DFT (r2SCAN) predicts that Y2Ga3Ge2 (C2/m) has a Re(ε) at 633 nm of -3.5 and an imaginary dielectric function ε2(633 nm) of 30.

r2SCAN+rVV10 predicts that C10H14N2O4S (P-1, triclinic) has a hydrostatic pressure coefficient of the energy gap of -81.6 meV/GPa, a calculated volume deformation potential of the band gap aV of 0.70 eV, a calculated volume deformation potential of the minimum direct band gap of 0.30 eV and an incompressibility K of 8.6 GPa.